Computed values

orthorhombic ScCuZn in Cmcm, #63 | AM05 | density of states within about 0.2 eV of the Fermi level: 0.561 states/eV per atom